Computed values

With EAM (force field), we obtain for Ti2TaCu6 [#191] a bulk modulus K of 120 GPa. With HSE06, we obtain for the (11-20) surface plane of PtNiO2 [#166] (8.5 Å thick layer) (remark: not the ground state) a computed electronic band gap of 0.00 eV. Calculations on ScSbO4 [P21/c] with HSE06 yield an E_f of -2.42 eV per atom. With LDA, we obtain for SnHgSe2 [R3m] a hole eff. mass (directional harmonic avg.) of 0.789 m_0, a Voigt–Reuss–Hill shear modulus of 13.60 GPa, a Young's modulus (Voigt–Reuss–Hill average) of 33.57 GPa, an elastic modulus C11 of 39.99 GPa and an elastic modulus C12 of 12.39 GPa.